DFT results

We ran RPBE//rev-vdW-DF2 on cyclo[C(C(CH2)2)CHCHC(CH3)CHCH](ads) + O(ads) → cyclo[C(C(CH2)2)CCHC(CH3)CHCH](ads) + OH(ads) on Ru(10-15) (remark: not checked against measurements) and found that its ΔrE for separately adsorbed species is 0.57 eV. When the H-transfer step from adsorbed Si2H6 to the Mo(111) surface, Si2H6* → SiH3SiH2* + H* is calculated with RPBE//rev-vdW-DF2 (remark: not checked against measurements), the ΔrE for separately adsorbed species is -1.62 eV. When the reaction Si-O + HF → Si-F + H-O of one molecule with one Si-O bond in amorphous phase of Si2N2O (attack on Si bonded to 3 O and 1 N, cleaving one 1.63 Å bond to O that bridges 2 Si at 120°, site chosen for low TS energy) is calculated with rev-vdW-DF2 on r2SCAN+rVV10 geometries (remark: the same calculation in r2SCAN+rVV10 missed its lab check on reaction energies; a learned potential made the glass; the attacked bond doesn't fully break), the energy change on reaction, starting from the free gas and the gas-free glass (negative when favoured) is -0.89 eV. We ran r2SCAN+rVV10 on the reaction HfCp(NMe2)3 → C11H22HfN3* + H* (by C-H scission; HfCp(NMe2)3 = (cyclopentadienyl)tris(dimethylamido)hafnium) at a full inhibitor layer of butanethiol (bound by BuSH → C4H9* + S* + ½ H2; 2.7 per nm²) on pristine W(110) (lateral cell area: 1.48 nm²) (remark: not checked against measurements; the inhibitors move aside, over an unknown barrier) and found that its reaction energy before product desorption, relative to the separated reactants is -0.42 eV. We ran RPBE//rev-vdW-DF2 on the reaction IrCp(CO)2* → IrCp(CO)* + CO* on Al/Ir-terminated IrAl(110) (remark: this method puts whole depositions too far uphill) and found that its ΔrE for separately adsorbed species is -0.72 eV. When the reaction SiBr2Cl2* → SiBrCl2* + Br* on Si-terminated tetragonal MoSi2(112) is calculated with r2SCAN+rVV10//rev-vdW-DF2 (remark: not checked against measurements), the ΔrE for separately adsorbed species is -1.65 eV. We ran rev-vdW-DF2 on the reaction CC(O)CHC(CF2)O* → CHC(CF2)O* + CCO* on Cu(111) (remark: not checked against measurements) and found that its ΔrE for separately adsorbed species is -0.22 eV. We ran rev-vdW-DF2//r2SCAN+rVV10 on the etch step *IrF5 + *F → IrF6(g) (the Ir is an adatom, and takes F from the terrace) on Ir(111) + 3.9 F nm⁻² (terrace) (lateral cell area of 1.02 nm²) (remark: not checked against measurements; the open-shell product is less sure) and found that its reaction energy to the separated products is 2.51 eV and its desorption energy of the gaseous product from its lowest adsorbed form found is 2.17 eV. We ran r2SCAN+rVV10//rev-vdW-DF2 on AlH3Cl* → AlH2Cl* + H* on Al/Ni-terminated NiAl(110) (remark: this method puts whole depositions too far uphill) and found that its ΔrE for separately adsorbed species is -0.14 eV. When the etch step (*Ge)GeF3 + H(g) → *Ge• + GeHF3(g) (H• breaking the last Ge-Ge back bond; once the site has reacted with 2 F2) on Si0.5Ge0.5(100)-(2×1) slab with every dimer atom bonded to a single F (lateral cell area of 1.22 nm²) is calculated with r2SCAN+rVV10 (remark: not checked against measurements; one random arrangement of the alloy), the reaction energy from the separated reactants to the separated products is -1.17 eV. When the reaction SiF3CH3* → SiF2CH3* + F* on Si-terminated C49-TiSi2(021) (axes a < c < b) is calculated with optB88-vdW//rev-vdW-DF2 (remark: not checked against measurements), the ΔrE for separately adsorbed species is -0.23 eV. When the etch step (*N)SiF3 + H2O(g) + H2O(g) → *NH + H2O(g) + SiF3(OH)(g) (H2O breaking the last Si-N back bond, with a second H2O as the proton's relay; once the site has reacted with 2 HF; the site also has a dative bond) on β-Si3N4(0001) with 6.0 × 10^14 cm⁻² NH2 and 6.0 × 10^14 cm⁻² NH (lateral cell area of 1.50 nm²) is calculated with r2SCAN+rVV10 (remark: not checked against measurements; other bonds change too; the by-product is still bonded; the reference surface relaxed to a lower form), the reaction energy to the adsorbed products, referenced to the separated reactants, excluding desorption is -1.66 eV and the total desorption energy of both gaseous products is 1.44 eV. We ran rev-vdW-DF2//r2SCAN+rVV10 on the reaction H2 → H* + H* (opening one of the surface's Si-Si bonds) on silicon (100) surface, 2×1 dimer reconstruction, with one hydrogen atom on each dimer atom (lateral cell area: 1.18 nm²) (remark: not checked against measurements) and found that its reaction energy before product desorption, relative to the separated reactants is -0.17 eV. We ran RPBE//rev-vdW-DF2 on the elementary step Al(CH3)F* → Al(CH3)* + F* on the Al-terminated (110) surface of γ-TiAl (remark: this method puts whole depositions too far uphill) and found that its ΔrE for separately adsorbed species is 0.33 eV. We ran PBE0-D3(BJ) on r2SCAN+rVV10 geometries on the reaction B-N + H2 → B-H + H-N of one molecule with one B-N bond in amorphous BN with sp² bonding (lowest value found among bonds of this type) (remark: the same calculation in r2SCAN+rVV10 missed its lab check on reaction energies; the glass is a bond-switching model) and found that its energy change on reaction, starting from the free gas and the gas-free glass (negative when favoured) is -2.68 eV. When SiBrCH3* dissociation to CH3* + SiBr* on NbSi2(10-12)-Si is calculated with r2SCAN+rVV10//rev-vdW-DF2 (remark: not checked against measurements), the ΔrE for separately adsorbed species is -0.59 eV. When the reaction CHO2* → CHO* + O* at a full inhibitor layer of HCOOH (bound by HCOOH → CHO2* + ½ H2; 5.6 per nm²) on pristine TiN(100) (lateral cell area: 1.78 nm²) is calculated with rev-vdW-DF2//r2SCAN+rVV10 (remark: r2SCAN+rVV10 missed its lab check on layers' densities and losses; the products may lie far above their lowest places), the reaction energy to the adsorbed products is 2.33 eV. When the reaction C4H10O3P* + H2 → BuPO3H2 + H* at a full inhibitor layer of butylphosphonic acid (bound by BuPO3H2 + OH* → PC4H10O3* + H2O; 3.4 per nm²) on a-TiO2 (4.1 OH/nm²) (lateral cell area: 1.46 nm²) is calculated with HSE06-D3(BJ)//r2SCAN+rVV10 (remark: r2SCAN+rVV10 missed its lab check on layers' densities and losses; one patch of a glass that a learned potential made), the reaction energy before product desorption, relative to the separated reactants is 1.76 eV, the reaction energy from the separated reactants to the separated products is 3.33 eV and the by-product desorption energy is 1.57 eV. When the reaction O-H* + Mo(NtBu)2(NMe2)2 → O-Mo(NtBu)2(NMe2)* + HNMe2 (Mo(NtBu)2(NMe2)2 = bis(tert-butylimido)bis(dimethylamido)molybdenum) on amorphous SiO2 with 4.1 OH per nm² (1.45 nm² cell) is calculated with optB88-vdW//r2SCAN+rVV10 (remark: not checked against measurements; one patch of a glass that a learned potential made; the slab has a lower form), the reaction energy before product desorption, relative to the separated reactants is -2.38 eV, the reaction energy from the separated reactants to the separated products is -1.65 eV and the by-product desorption energy is 0.73 eV. When the reaction O-H* + MoCl5 → O-MoCl4* + HCl at a full inhibitor layer of ethanol (bound by EtOH + OH* → C2H5O* + H2O; 5.9 per nm²), less one molecule per cell, on a-HfO2 (6.7 OH/nm²) (lateral cell area: 1.19 nm²) is calculated with rev-vdW-DF2//r2SCAN+rVV10 (remark: not checked against measurements; one patch of a glass that a learned potential made; the separated products may be too high), the reaction energy from the separated reactants to the separated products is 0.46 eV. We ran r2SCAN+rVV10//rev-vdW-DF2 on the conversion of SiCl* + H* to HCl* + Si* over PtSi(011) with Si termination (b the shortest axis, c the longest) (remark: not checked against measurements) and found that its ΔrE for separately adsorbed species is 1.82 eV. We ran RPBE//rev-vdW-DF2 on the reaction SiHCl* → SiH* + Cl* on Co(0001) (remark: not checked against measurements) and found that its ΔrE for separately adsorbed species is -0.38 eV. When the reaction AcOH* → AcOH at a full inhibitor layer of acetic acid (bound by AcOH + OH* → C2H3O2* + H2O; 3.9 per nm²) on a-Ta2O5 (4.7 OH/nm²) (lateral cell area: 1.27 nm²) is calculated with ωB97M-V//r2SCAN+rVV10 (remark: r2SCAN+rVV10 missed its lab check on layers' densities and losses; one patch of a glass that a learned potential made; the slab has a lower form), the reaction energy to the adsorbed products is 0.30 eV, the reaction energy to the separated products is 0.88 eV and the by-product desorption energy is 0.58 eV. When the dissociation of adsorbed CNH2 into adsorbed CNH and adsorbed H on the Ru/Si-terminated (110) surface of CsCl-type RuSi is calculated with optB88-vdW//rev-vdW-DF2 (remark: not checked against measurements), the ΔrE for separately adsorbed species is 0.18 eV. When CH3CH(CH2)NCH* → CH3CH(CH)NCH* + H* on Al/Co-terminated CoAl(110) is calculated with RPBE//rev-vdW-DF2 (remark: not checked against measurements), the ΔrE for separately adsorbed species is 0.16 eV. When the decomposition of adsorbed Al(N(CH3)2)3Cl to adsorbed Al(N(CH3)2)3 and adsorbed Cl on RhAl(110) terminated by both Al and Rh is calculated with rev-vdW-DF2 (remark: this method puts whole depositions too far uphill), the ΔrE for separately adsorbed species is -0.21 eV. When the reaction AsH3 → AsH2* + H* (with the H going to the surface's O) on a-Al2O3 (7.2 OH/nm²) (lateral cell area: 1.11 nm²) is calculated with rev-vdW-DF2//r2SCAN+rVV10 (remark: not checked against measurements; one patch of a glass that a learned potential made; the slab has a lower form), the annealed-surface reaction energy, separated reactants to adsorbed products is -0.01 eV.